Simulation summary

Cu3Nb2O8 (space group P-1) was studied in r²SCAN, where its mean on site force constant (Cu) equals 202 N/m, its mean on site force constant (Nb) equals 500 N/m and its mean on site force constant (O) equals 215 N/m.
Na2BaCuV2O8 (space group C2/c) was studied in r²SCAN, where its mean on site force constant (Na) equals 49 N/m, its mean on site force constant (Ba) equals 98 N/m, its mean on site force constant (Cu) equals 188 N/m, its mean on site force constant (V) equals 807 N/m and its mean on site force constant (O) equals 230 N/m.
Within r²SCAN, Cs2Zr(IO3)6 (space group R-3) is found to have a mean on site force constant (Cs) of 40 N/m, a mean on site force constant (Zr) of 340 N/m, a mean on site force constant (I) of 606 N/m and a mean on site force constant (O) of 213 N/m.
Cu2MnSnSe2S2 (space group C2) was studied in r²SCAN, where its mean on site force constant (Cu) equals 59 N/m, its mean on site force constant (Mn) equals 99 N/m, its mean on site force constant (Sn) equals 185 N/m, its mean on site force constant (Se) equals 125 N/m and its mean on site force constant (S) equals 136 N/m.
Within r2SCAN+U, Co2Pd2O7 (space group Fd-3m) is found to have a mean on site force constant (Co) of 131 N/m, a mean on site force constant (Pd) of 606 N/m and a mean on site force constant (O) of 232 N/m.
Within r²SCAN, potassium metaarsenite (KAsO2) (space group Pbcm) is found to have a mean on site force constant (K) of 44 N/m, a mean on site force constant (As) of 411 N/m and a mean on site force constant (O) of 211 N/m.
Within r2SCAN+rVV10, Ba2PtSe (space group R-3m) is found to have a mean on site force constant (Ba) of 61 N/m, a mean on site force constant (Pt) of 40 N/m and a mean on site force constant (Se) of 61 N/m.
Within r²SCAN, Fe2Al9 (space group P21/c) is found to have a mean on site force constant (Fe) of 219 N/m and a mean on site force constant (Al) of 113 N/m.